Task: estimate the r2SCAN+rVV10 result for MoTe₄Br [P1̄, triclinic].
Answer: m_e* 0.43 m0

Task: estimate the GGA-PBEsol result for Na₄Sb₄Se₇S [R3m, rhombohedral] (remark: doubtful).
Answer: hole eff. mass (directional harmonic avg.) 0.596 m0